- α-cristobalite SiO2(101) with a single-silanol surface concentration of 4.9 × 10¹⁴ cm⁻², reaction O-InMe2* + OH → O-InMe(OH)* + Me (ligand's substitution by a radical; following O-H* + InMe3 → O-InMe2* + CH4; the grafted In is bonded to one O and one OH of the surface), 1.63 nm² surface cell: RPBE//r2SCAN+rVV10 (remark: not checked against measurements; no saddle was found; the barrier from the intact adsorbed state is unknown) overall barrier height including desorption, max(E_j − E_i) over all states i and later states j 0.03 eV